DFT results

According to r2SCANh, cubic ScGa7P8 [No. 216] has a magnetic moment of 0.00 μB per atom.
According to r2SCAN+U, monoclinic Na2MgMnF6 [No. 14] has a formation enthalpy of -3.25 eV per atom.
According to r2SCAN+rVV10, orthorhombic Cs2SnBr2F2 [No. 62] has a calculated Eg^dir of 3.79 eV.
At the r2SCAN meta-GGA level, anatase-type TaON shows a formation enthalpy of -2.11 eV per atom.
At the r2SCAN meta-GGA level, the (100) surface of Hf3ZrN4 [Pm-3m] shows a surface energy of 1.65 J/m2.
According to r2SCAN+rVV10, from the optical spectrum, tetragonal Ta3N4 [No. 119] has a ħω_p (Drude) of 4.15 eV.
According to r2SCAN meta-GGA, hexagonal HfN [No. 194] has a formation enthalpy of -1.89 eV per atom. Measurements on HfN (B1, Fm-3m) find a formation enthalpy of -88.2 kcal/mol (298 K).
According to DFT (PBEsol), Cu4Si5S8 [I-4] (remark: with PBEsol standing in) has an average ²⁹Si chemical shielding σ_iso of 312 ppm.